Task: estimate the r2SCAN+U result for V25O32 (space group #1).
Answer: calculated least direct gap 0.25 eV

Task: estimate the r²SCAN result for Ba2Zn(PO4)2 (space group #12).
Answer: calculated band gap 4.2 eV

Task: estimate the HSE06+D3 result for MgGa2Te2S2 (space group R-3m).
Answer: volume 25 Å³/atom

Q: What does r²SCAN give for V4Ge2C (space group #189)?
A: The shear modulus is 105 GPa and the Young's modulus is 261 GPa.

Task: estimate the RPBE result for a (110) slab of Ru2AlGe (space group #225).
Answer: adsorption energy of OH by RPBE -0.20 eV

Task: estimate the HSE result for La16Ga15AlO48 (space group #148).
Answer: calculated band gap 5.6 eV

Task: estimate the r²SCAN result for Cu16Zn7CrSn8S32 (space group C2).
Answer: density 4.57 g/cm³, energy above competing phases 22 meV/atom and cohesive energy 3.64 eV/atom

Task: estimate the r2SCAN+D4 result for TaPtTe5 (space group Cmcm).
Answer: bulk modulus 35 GPa

Q: What does HSE give for Cu2SnSe2S (space group #9)?
A: The calculated least direct gap is 0.37 eV and the calculated band gap with spin-orbit coupling is 0.35 eV.

Q: What does r²SCAN give for Rb2Ir3O8 (space group R-3m) (remark: the magnetic order is undecided)?
A: The magnetic moment is 0.0 μB/atom.

Q: What does r2SCAN+U give for CaWO4 (calcium tungsten oxide) (space group #88)?
A: The density is 6.13 g/cm³ and the energy above competing phases is -127 meV/atom.
Measurements on it find a density of 6060 kg/m³.

Task: estimate the r²SCAN result for the (10-1) surface of CuMg5O6 (space group C2/m).
Answer: adsorption energy of whole H2 in r2SCAN -0.07 eV